Ca2 Hf2 O7 Sr1 (Cmc21) was studied in r²SCAN with spin-orbit coupling, where its valley splitting of the valence edge in r2SCAN equals 10 meV.